| compound | symmetry | system | method | result |
|---|---|---|---|---|
| RhMoO5 | Amm2, No. 38 | at 2 gigapascals | DFT-PBEsol | density of states within about 0.2 eV of the Fermi level 0.344 states/eV per atom |
| Sb4Ta2O11 | P-1 | +3% biaxial strain in the (001) plane | r²SCANh | calculated band gap 3.81 eV |